First-principles data

| crystal | space group | case | method | remark | result |
|---|---|---|---|---|---|
| bare Mo(110) | - | MoO2Cl2 adsorbed on a full inhibitor layer of benzotriazole (bound by benzotriazole → C6H5N3*; 2.0 per nm²), less one molecule per cell,, 1.54 nm² cell | optB88-vdW//r2SCAN+rVV10 | not checked against measurements | molecular adsorption energy (negative if bound) -4.47 eV |
| clean (111) facet of Cu | - | bis(cyclopentadienyl)ruthenium adsorbed on a full inhibitor layer of acetylacetone (enol) (bound by Hacac → C5H7O2* + ½ H2; 2.7 per nm²), 1.48 nm² supercell, gas pressure 10 Pa | transition-state theory on optB88-vdW//r2SCAN+rVV10 | not checked against measurements; the inhibitors move aside, over an unknown barrier; with estimated vibrations | log10 of the equilibrium fractional coverage by the intact molecule, ignoring reactions (250 °C) -6.8 |
| bismuth atom replacing sulfur in a free-standing 2H-MoS2 monolayer | - | - | dielectric-dependent range-separated hybrid r2SCAN | such values missed their lab check | transition level above valence band (+1/0) 0.48 eV; transition level below conduction band (+1/0) 2.27 eV; transition level relative to the vacuum level (+1/0) -6.18 eV; transition level above valence band (0/-1) 1.41 eV; transition level below conduction band (0/-1) 1.34 eV; transition level relative to the vacuum level (0/-1) -5.25 eV |
| Si-I | - | (Se(Si) + Cl(i)) complex, charge +1, atom: Se with 6 Si at 2.40 to 2.98 Å and 1 Cl at 2.69 Å, part of the defect | r2SCAN ΔSCF | such values missed their lab check, which had only other elements; one k-point can split like atoms by about 0.3 eV; less sure, as charge may have moved towards the hole | core-level Se 3d binding-energy shift (relative to Se on Si's site at charge 0) 0.03 eV; final-state (screening) part of the Se 3d shift (relative to Se on Si's site at charge 0) 0.09 eV |
| clean Ge(001)-2×1, strained by +1.5% in its plane | - | reaction Si2H6(g) → SiH3* + SiH3* (dissociative adsorption; the two halves go to facing atoms of two dimer rows) at whichever two nearby dimer atoms give the lowest path (bare Ge and bare Ge), 2.64 nm² cell | rev-vdW-DF2//r2SCAN+rVV10 | r2SCAN+rVV10 missed its lab check on barriers; a lower path may exist; other bonds change too; the product isn't quite the equation's | reverse barrier 0.28 eV |
| clean (110) facet of W | - | tris(dimethylamino)silane adsorbed on a full inhibitor layer of (dimethylamino)trimethylsilane (bound by SiMe3(NMe2) → SiC5H14N* + ½ H2; 2.0 per nm²), supercell area of 1.48 nm² | transition-state theory on rev-vdW-DF2//r2SCAN+rVV10 | not checked against measurements; with estimated vibrations | log10 of the rate constant of molecular desorption in s⁻¹ (150 °C) 12.8 |
| gaseous [LiCl]2 | - | name: lithium chloride dimer | ωB97X-D3(BJ) | - | harmonic wavenumber (mode 1 of 6 in ascending order) 181 cm-1; harmonic wavenumber (mode 2 of 6 in ascending order) 217 cm-1; harmonic wavenumber (mode 3 of 6 in ascending order) 396 cm-1; harmonic wavenumber (mode 4 of 6 in ascending order) 470 cm-1; harmonic wavenumber (mode 5 of 6 in ascending order) 488 cm-1; harmonic wavenumber (mode 6 of 6 in ascending order) 554 cm-1 |
| O vacancy with added NH near the interface of amorphous Al2O3 on bixbyite In2O3(001) | - | in the bixbyite In2O3 region, d = 0.0 Å from interface 1 | DFT-HSE06 | one site in one model | net spin moment (charge state +1) 1 μB; largest Hirshfeld spin of one atom, on N (charge state +1) 0.67 μB |
| gas-phase dissociation SiCpMe2⁺ → SiCpMe⁺ + CH3 | - | - | ωB97M-V//ωB97X-D3(BJ) | not checked against measurements | dissociation energy at 0 K 3.78 eV |
| hydroxyl-covered monoclinic HfO2(001) with 7.6 bridged OH groups per nm² | - | band of the O-H stretch of OH bonded to two Hf (one mode per cell) at the reacting site before the step O-H* + SiMe3(NMe2) → O-SiMe3* + HNMe2, simulation cell of 1.1 nm² | rev-vdW-DF2 | - | mean length of the stretching bonds 0.971 Å |
| I3Rh | C2/m, no. 12 | - | rev-vdW-DF2 | - | shortest I-Rh distance 2.676 Å |
| a-SiO2 functionalized with OH at 4.1 groups/nm² | - | C atom (in C7H20NSi, which has no bond to the surface; bonded to 2 H, N and C; one of 2 alike) of reacted SiMe3(NEt2) (turned into C7H20NSi (with H from the slab, with no bond to the surface)), surface coverage 0.69 nm⁻² | r2SCAN ΔSCF on r2SCAN+rVV10 geometries | its lab check passed, but had no case like this; one small patch, and a learned potential made the glass; the surface is metastable, as it has a lower form; other products may be lower | core-level C 1s binding energy (from the vacuum level of the adsorbate-free surface, calibrated to one measured line) 292.08 eV |
| gallium zinc oxide (amorphous, 5 Ga per 1 Zn) | - | Zn atom (bonded to 5 O at 1.99 to 2.38 Å), no defects, quench #2 | LAK on r2SCAN geometries | such values missed their lab check; a learned potential made the glass; the sign means little, as η is near 1 | quadrupole coupling C_Q of ⁶⁷Zn -11.3 MHz |
| gas-phase reaction Ga(NH2)(NMe2)2 → Ga(NH2)(NMe2) + NMe2 | - | - | PBE0-D3(BJ) | not checked against measurements | bond dissociation enthalpy at 298 K 294.5 kJ/mol; reaction entropy at 298 K and 1 bar 195 J/(mol K) |
| Al0.67Sc0.33N (wurtzite), B content 8.33% of cation sites | - | (0001) film, εxx = εyy = -2%, single SQS cell (Al28Sc16B4N48) | r2SCAN+rVV10 | not checked against measurements | lattice constant a 3.180 Å; lattice constant c 5.040 Å |
| PdSi | Pnma, no. 62 | Pd on Si's site paired with one Si vacancy | PBEsol + transition-state theory with r2SCAN vibrations | the same calculation in r2SCAN missed its lab check on diffusion in compounds; a lower path may exist | log10 of the defect's own diffusion coefficient in cm²/s at 300 °C (along a) -12.9 |
| amorphous Al2O3 with 7.2 F per nm² | - | surface Al atom (bonded to F and 3 O; 1.6 Å below the adsorbate-free surface's top heavy atom) beside intact adsorbed HBr, coverage 0.90 per nm² | PBEsol ΔSCF on r2SCAN+rVV10 geometries | its lab check passed, but had no case like this; one small patch, and a learned potential made the glass; the surface is metastable, as it has a lower form; a bond of the surface opens | core-level Al 2p3/2 binding-energy shift (relative to the substrate's own line) -0.15 eV |
| aqueous-phase rupture of the Si–O linkage in Si(OSiH3)(OH)2-OSiH3, a cluster mimicking SiO2, by HF2⁻ in the presence of NH4⁺ | - | 3 additional explicit water molecules, 1 M preassociated etchant, associative pathway | r2SCAN-D4/SMD//B3LYP-D4 | this method missed its lab check | Gibbs energy of the reactant complex relative to the separated reactants (25 °C) 8.1 kJ/mol; Gibbs energy of the first transition state relative to the separated reactants (Si-F forms, 25 °C) 49.0 kJ/mol; Gibbs energy of the first intermediate relative to the separated reactants (adduct, 25 °C) 25.3 kJ/mol; Gibbs energy of the second intermediate relative to the separated reactants (adduct, 25 °C) 32.3 kJ/mol; Gibbs energy of the product complex relative to the separated reactants (25 °C) 10.9 kJ/mol |
| SiClI(ads) → SiCl(ads) + I(ads) on hexagonal MoSi2(10-11) (Si termination) | - | - | optB88-vdW//rev-vdW-DF2 | the same calculation in rev-vdW-DF2 missed its lab check; the surface itself rearranges; the saddle has no imaginary mode on a rigid slab; the barrier may be too low, as DFT didn't follow the whole path | activation barrier from the adsorbed reactant 0.38 eV |
| alpha-AlF3 | - | W(Al) center | DFT-HSE06 | the carriers may be the host's own; a charge may not be stable; a further charge may be stable | highest stable charge 3 e |
| bare Si0.5Ge0.5(100), with buckled dimers (p(2×2)) | - | removal of one surface atom as Ge(g), cell area 1.23 nm² | rev-vdW-DF2//r2SCAN+rVV10 | not checked against measurements; an upper bound; one random arrangement of the alloy | removal energy (at the easiest site found, with any ligands taken from the surface) 4.74 eV |
| gas-phase conversion of Pt(CH3)2(CO)2 to Pt(SiH3)(CH3)(CO)2 via silylation by SiH4 with release of CH4 | - | - | CCSD(T)//ωB97X-D3(BJ) | not checked against measurements; its basis overbinds saddles with such heavy atoms, so the barrier is probably too low | transition-state enthalpy at 298 K (relative to the separated reactants, singlet path, step 1 of 2) 87.8 kJ/mol |
| (0001)-oriented wurtzite AlN between shorted (110)-oriented vanadium electrodes | - | 8-cation-layer monodomain film, abrupt interfaces, body-centered cubic vanadium strained to match | r2SCAN+rVV10 | not checked against measurements | out-of-plane electric field in the film (negative if it opposes the polarization) 6.5 MV/cm |
| bare Ru(0001) | - | reaction TiCl4 → TiCl4* (between the inhibitors) at a full inhibitor layer of bis(dimethylamino)dimethylsilane (bound by SiMe2(NMe2)2 → SiC6H17N2* + ½ H2; 1.9 per nm²), 1.57 nm² cell, gas at 10 Pa | transition-state theory on optB88-vdW//r2SCAN+rVV10 | not checked against measurements; from a constrained structure, not a true saddle; the inhibitors move aside, over an unknown barrier; the top may be a constrained point on the way into the layer; with estimated vibrations | log10 of the reaction probability per collision (250 °C) 0.0 |